Calculated properties

[SCAN+rVV10] Ca3LaY3Te8 in R-3m: DOS within ~0.4 eV of EF = 0.325 states/eV per atom
[MACE-MPA-0 (machine-learned potential)] La5CoAu2 in Pbam, (100)-oriented surface, 9.0 Å film: surface energy = 0.48 J/m²
[LAK] ordered MgTe0.75S0.25 in Cm: hole effective mass (harmonic mean over directions) = 0.572 m₀, enthalpy of mixing ΔH_mix from the P63mc end members MgTe and MgS = 51.35 meV per atom
[PBEsol] MgCd2Te3 in Cc: atomic volume = 33.9 Å3/atom
[r2SCAN] Zr2GaSb3 in P-4m2, substitutional niobium on the zirconium site, 1 in 8: energy of substitution = 1.06 eV
[PET-OMat-S+D3(BJ) (machine-learned potential)] Mg2HgZn2Se5 in I-4m2, As substituting for Se (next to 4 Mg), 1 in 25: energy of substitution = 2.57 eV
[r2SCAN] SnZrBr6 in R-3: ΔEf = -1.43 eV/atom
[M06-SX] Ga3AlPAs3 in P3m1: calculated maximum gap around the Fermi energy = 1.869 eV, calculated HOMO-LUMO energy gap ΔEHL = 1.869 eV
[r2SCAN+D3(BJ)] TaW3S2Se6 in P-6m2, substitutional arsenic on the selenium site (site 1 of 3), 1 in 18: DOS within ~0.4 eV of EF = 0.183 states/eV per atom
[HSE06] Ca4PAsBr2 in P2/m, neutral helium interstitial defect, 32-atom cell: calculated maximum gap around the Fermi energy = 2.248 eV, calculated HOMO-LUMO energy gap ΔEHL = 2.248 eV
[PBEsol] Zr3Ti5Cd4Au4 in Pm: ΔEf = -0.27 eV/atom
[HSE06] Sr4Ca3Au2 in C2/m, (010) surface, 6.2 Å film (remark: doubtful: it includes the strain energy of another functional's geometry): surface energy = 0.47 J/m²
[HISS] In8Se, slab cut parallel to the (100) plane, about 11 Å thick (remark: doubtful: this k-mesh is coarse for a metal): work function φ = 3.98 eV
[r2SCAN+rVV10+SOC] Pd2AgCuIn in R3m: DOS within ~0.4 eV of EF = 0.460 states/eV per atom
[r2SCAN] Hf2ZrNi in Pnma, (100)-oriented surface, 8.8 Å film: work function φ = 3.58 eV
[r2SCAN] MgZn2S3 in I-4m2, substitutional arsenic on the sulfur site (next to 4 Zn), 3.7% As: lattice constant a = 3.893 angstrom, unit-cell edge length c = 16.39 angstrom, mean dopant-site bond length (CN = 4) = 2.420 angstrom, relative change in mean atomic volume = 0.643 %